{"formula": "KSbTe2", "sg": "R3m", "xc": "PBEsol", "cell volume per atom [Å³ per atom]": 34.9}